With r2SCAN, we obtain for As substituting for Si at the coincidence interface of C54 TiSi2(001) with Si-terminated 3C-SiC(111) (substituting for Si 3.2 Å from the interface plane, one solute atom per 0.59 nm², matched at 3:7 surface cells, rotated by 10.7°, SiC strained by 1.6% and 1%, with a the shortest axis and c the longest) (remark: not checked against measurements; an idealized interface, with no sites tried inside the SiC) a segregation energy from a substitutional site in bulk TiSi2 (negative if bound) of 0.06 eV.
Calculations on a Ga atom (neighbours O at 1.83, 1.84, 1.87 and 1.95 Å; nearest metal Zn at 2.81 Å; 4.54 Å from the defect) at an O vacancy (charge +1; the missing O was bonded to 1 In, 1 Ga and 2 Zn; nearest metals Ga at 1.9 Å, Zn at 1.9 Å, In at 2.1 Å, Zn at 2.4 Å and In at 3.3 Å) in amorphous indium gallium zinc oxide with an atomic ratio of In:Ga:Zn = 1:1:2 with HSE06 on r2SCAN geometries (remark: not checked against measurements; a learned potential made the glass; it may ionize in a larger cell; this method's Ga and In couplings were 30 to 70% too small in two measured radicals; the isotropic part lacks core polarization; this form is never the stable one in HSE06) yield an isotropic ⁶⁹Ga hyperfine coupling of 100 MHz, a principal ⁶⁹Ga hyperfine value (smallest in size) of 97.0 MHz, a principal ⁶⁹Ga hyperfine value (middle in size) of 97.0 MHz and a principal ⁶⁹Ga hyperfine value (largest in size) of 105 MHz.
With ωB97X-V, we obtain for the gas-phase reaction Ru(tmm)(CO)2 + C6H5OH → RuH(OC6H5)(tmm)(CO)2 (second reactant: a molecular model of a phenolic hydroxyl; surface modeled: an oxidised carbon mask, or a resist; tmm: trimethylenemethane) (remark: a species has a lower, rearranged form; a species is a high-lying triplet, not what would really form) a H-O distance (broken bond, in the product) of 2.96 Å, a H-O Mayer bond order (broken bond, in the product) of 0.00, a Ru-H distance (new bond in the product) of 1.55 Å, a Ru-H Mayer bond order (new bond in the product) of 0.92, a Ru-O distance (new bond in the product) of 1.99 Å and a Ru-O Mayer bond order (new bond in the product) of 0.53.
With ωB97M-V//ωB97X-D3(BJ), we obtain for the gas-phase dissociative ionization e⁻ + GeMe3(NHMe) → GeMe3 + NHMe⁺ (rearranged) + 2 e⁻ (remark: not checked against measurements) a thermochemical threshold energy at 0 K of 9.42 eV.